Simulation summary

[DFT-r2SCAN] Ga3Al5Sb8 (Cm, No. 8): a-axis length = 15.11 Å, cell parameter along the b axis = 8.721 Å, lattice parameter c = 7.550 Å
[DFT-PBE] Zn2SSe (R3m, No. 160), As substitutional on Se, 1 in 7: a-axis length = 3.931 Å, lattice parameter c = 19.50 Å, mean dopant–neighbour distance over the 4 closest atoms = 2.411 Å, volume change per atom = -0.193 %